Computed values

With DFT-PBEsol, we obtain for migration of the C_O–V_O pair in polar orthorhombic HfO₂ (Pca2₁) (path: the lowest for long-range travel along one line, charge 0) (remark: a rival form or path lies close; not checked against measurements) a migration volume (positive if pressure raises the barrier) of 4.6 Å³, a slope of the migration barrier with tensile biaxial strain in the (001) plane of -193 meV/% and a slope of the migration barrier with tensile strain under uniaxial stress along [100] of -75 meV/%. Calculations on Ru interstitial migration in 3C-SiC (path: the lowest for long-range travel, charge +2) with hybrid DFT (HSE06) (remark: a rival form or path lies close; not checked against measurements) yield a migration volume (positive if pressure raises the barrier) of 2.9 Å³, a slope of the migration barrier with tensile biaxial strain in the (001) plane (minimum over orientations) of -129 meV/%, a slope of the migration barrier with tensile biaxial strain in the (001) plane (maximum over orientations) of -18 meV/%, a slope of the migration barrier with tensile strain under uniaxial stress along [110] (minimum over orientations) of -94 meV/% and a slope of the migration barrier with tensile strain under uniaxial stress along [110] (maximum over orientations) of 34 meV/%.